Calculations on B₂NP (P3m1) with GGA-PBEsol yield a formation energy of -0.3 eV/atom.